Calculated properties

According to r²SCAN+rVV10, La3SnB (Pm-3m) has a cell volume per atom of 29.8 A^3/atom. According to r²SCAN+rVV10, CsSrBr3 (cesium strontium bromide) (No. 62) has a cell volume per atom of 39.8 A^3/atom.